DFT results

crystal & space group & system & functional & calculated largest energy gap near the Fermi level [eV] & calculated HOMO-LUMO gap [eV] \\
\hline
trigonal ordered Mg$_{0.625}$Zn$_{0.375}$O & P3m1 & Al at the Mg position (site 1 of 5), site fraction 1/15 & HSE & 2.978 & 0.000 \\